First-principles data

distorted, bare (100) slab of cubic TaN, surface Ta atom (bonded to 5 N, and to Sn of the adsorbate; 0.6 Å below the adsorbate-free surface's top heavy atom) beside reacted SnCl4 (split into Cl2Sn (on Ta) and 2 × Cl (on Ta)), surface concentration Γ = 0.65 nm⁻² by PBEsol ΔSCF on r2SCAN+rVV10 geometries (remark: its lab check passed, but had no case like this; the thin slab distorts; the surface is metastable, as it has a lower form; the slab is probably too thin, so it may be 0.4 eV off; other products may be lower) → Ta 4f7/2 chemical shift referenced to the substrate's own Ta 4f7/2 line -0.60 eV
bare Mo(110), Ta atom (bonded to 4 N, and to Mo of the surface) of intact adsorbed Ta(NtBu)(NEt2)3, coverage 0.65 per nm² by r2SCAN ΔSCF on r2SCAN+rVV10 geometries (remark: not checked against measurements; less sure for a transition metal in a compound) → core-level Ta 4f7/2 binding-energy shift (relative to Ta bonded to 4 N in gaseous Ta(NtBu)(NEt2)3, after adding the adsorbate-free surface's work function) -0.81 eV, initial-state part of the Ta 4f7/2 shift (relative to Ta bonded to 4 N in gaseous Ta(NtBu)(NEt2)3, after adding the adsorbate-free surface's work function) 1.83 eV, final-state (screening) part of the Ta 4f7/2 shift (relative to Ta bonded to 4 N in gaseous Ta(NtBu)(NEt2)3, after adding the adsorbate-free surface's work function) -2.64 eV
NH2- and NH-covered beta-phase Si3N4(0001) (6.0 and 6.0 per nm², respectively), Ta atom (in a molecule with no bond to the surface; bonded to 5 N) of intact adsorbed Ta(NMe2)5, surface concentration Γ = 0.67 nm⁻² by PBEsol ΔSCF on r2SCAN+rVV10 geometries (remark: not checked against measurements; less sure for a transition metal in a compound) → Ta 4f7/2 binding energy shift with respect to the Ta atom bonded to 5 N in Ta(NMe2)5 vapour -0.78 eV
clean NiSi(010) surface (indexed in Pnma with b as the shortest axis), Ta atom (bonded to 5 F, and to Ni of the surface) of intact adsorbed TaF5, surface concentration Γ = 0.89 nm⁻² by r2SCAN ΔSCF on r2SCAN+rVV10 geometries (remark: not checked against measurements; the thin slab distorts; the surface is metastable, as it has a lower form; partly dissociated, with a bond stretched by over 18%; at best metastable, as a reacted form is lower; less sure for a transition metal in a compound) → E_B(Ta 4f7/2) + Φ(adsorbate-free surface) − E_B(Ta 4f7/2 of Ta bonded to 5 F in gas-phase TaF5) -4.89 eV, initial-state Ta 4f7/2 binding energy shift (vs. Ta bound to 5 F in gaseous TaF5, work function of the adsorbate-free surface added) -0.65 eV, final-state (FS) term of the Ta 4f7/2 CLS (ref. Ta bound to 5 F in TaF5 gas, adsorbate-free surface WF added) -4.24 eV